DFT results

Formula  System  Method  Remark  Apparent activation energy relative to the separated reactants [eV]  Activation barrier relative to the adsorbed state [eV]  TS energy on the inhibited surface relative to that on the uninhibited surface, each at its best site [eV]
NH$_{2}$/NH-terminated amorphous Si$_{3}$N$_{4}$ (4.3 NH$_{2}$/nm², 4.3 NH/nm²)  reaction Ru(tmm)(CO)3 → Ru(tmm)(CO)2* + CO (Ru(tmm)(CO)3 = tricarbonyl(trimethylenemethane)ruthenium) at a full inhibitor layer of dichlorodimethylsilane (bound by SiMe2Cl2 + H* → SiC2H6Cl* + HCl; 2.6 per nm²), less one molecule per cell,, cell footprint 1.16 nm²  ωB97M-V//r2SCAN+rVV10  not checked against measurements; an unconfirmed saddle; its edge-sharing tetrahedra may be unusually reactive; one patch of a glass that a learned potential made; the slab has a lower form  1.08  1.73  0.23